Computed values

Compound	Symmetry	Theory	Result
tetragonal SrNi2Ga2	I4/mmm	DFT (r2SCAN)	mean Bader basin volume (Sr) 18.4 Å³; mean Bader basin volume (Ni) 16.5 Å³; mean Bader basin volume (Ga) 19.7 Å³
orthorhombic Sc2Pd6Pt	Fmmm	DFT (r2SCAN)	states at Fermi level with spin-orbit coupling 0.43 per eV per atom
Sc3CoSi3	C2/m	hybrid DFT (HSE06)	theoretical band gap 0.0 eV
monoclinic Ca6As2PI3	C2/m	r2SCAN+rVV10	electron density of states mass 1.1 m_e; effective density of conduction states at 300 K 3e+19 per cm³; distance to the next conduction band 0.49 eV; hole mass 1.8 m_e; hole density of states mass 2.6 m_e; effective density of valence states at 300 K 1.1e+20 per cm³
tetragonal Ba2Ag4InGe3	P-4m2	DFT (r2SCAN)	electrons per atom (filled shells, In 5p) 2.3; band centre from the Fermi level (filled shells, In 5p) -2.65 eV; electrons per atom (filled shells, Ge 4s) 1.7; band centre from the Fermi level (filled shells, Ge 4s) -8.17 eV; electrons per atom (filled shells, Ge 4p) 3.4; band centre from the Fermi level (filled shells, Ge 4p) -2.19 eV
trigonal NaCdInCl6	P-31c	r2SCAN with spin–orbit coupling	valence spin splitting 0.00 meV; valence spin splitting coefficient α 0.00 eV Å; conduction spin splitting 0.00 meV; conduction spin splitting coefficient α 0.00 eV Å
tetragonal Nb2CrB2	P4/mbm	DFT (r2SCAN)	resistivity times mean free path along worst axis 26.9 ×10⁻¹⁶ Ω m²; spin polarisation of current -5 %
monoclinic VZn	P21/m	DFT (r2SCAN)	net moment 0.0 μB/atom